Calculated properties

| Formula | Symmetry | Method | Cell volume per atom [A^3/atom] |
|---|---|---|---|
| NbMoWPt2Si6 | P1 | PET-MAD-S 1.6 (machine-learned potential) | 14.5 |